crystal, system, method, remark, result
F in place of one Mo atom 3.0 Å below the Mo(100) surface, F relaxes off the site, r²SCAN+rVV10 on rescaled rev-vdW-DF2 geometries, the same calculation in rev-vdW-DF2 missed its lab check on pure metals, "substitutional formation energy E_f (μ_F from gaseous HF minus 1/2 H2, μ_Mo from bulk solid Mo) 3.45 eV; segregation energy ΔE_seg referenced to a like site 4.6 Å beneath the surface (negative values favour this site) -0.69 eV"
Sn in place of one Mo atom 3.1 Å below the Si-terminated tetragonal MoSi2(112) surface, -, RPBE on rescaled rev-vdW-DF2 geometries, "the same calculation in rev-vdW-DF2 missed its lab check on pure metals; metastable, as a structure with a displaced host atom lies lower", substitutional defect formation energy with chemical potentials from solid α-Sn and solid Mo 4.25 eV; segregation energy ΔE_seg referenced to a like site 5.0 Å beneath the surface (negative values favour this site) -0.71 eV